{"compound": "BeO", "space_group": "F-43m", "method": "r²SCAN", "remark": "without LO-TO splitting", "highest Γ-point phonon frequency [cm⁻¹]": 726, "experiment": "BeO (bromellite, P63mc): highest zone-centre phonon = 1097 cm⁻¹ (Raman)"}
{"compound": "rhombohedral RhKF6", "space_group": "#148", "method": "BLYP", "computed band gap [eV]": 0.0}
{"compound": "cubic CeO2", "system": "+1.5% biaxial strain in the (111) plane, other dimensions held", "method": "optPBE-vdW", "lowest zone-center optical phonon frequency (negative if imaginary) [cm⁻¹]": 235.5}
{"compound": "orthorhombic Cd3MgAs8", "space_group": "#21", "method": "GLLB-SC", "directionally averaged hole effective mass (harmonic mean) [mₑ]": 0.235}
{"compound": "orthorhombic SnScAgS4", "space_group": "#74", "method": "PET-OMAD-S (machine-learned potential)", "bulk modulus B [GPa]": 71}
{"compound": "Ag2SnSTeSe", "space_group": "Cc", "method": "r²SCAN", "volume per atom [A^3/atom]": 28}
{"compound": "trigonal HgCdBeSe3", "space_group": "#156", "method": "PBEsol", "remark": "doubtful", "lattice thermal conductivity at 300 K, averaged over x, y and z [W/mK]": 1.166, "c-axis κ_lat at 300 K [W/mK]": 0.958, "mean κ_lat of the monoisotopic crystal at T = 300 K [W/mK]": 1.174}
{"compound": "tetragonal Ca3SrS4", "space_group": "#123", "system": "+1.5% uniaxial strain along [110]", "method": "vdW-DF2", "remark": "without LO-TO splitting", "highest Γ-point phonon frequency [cm⁻¹]": 280}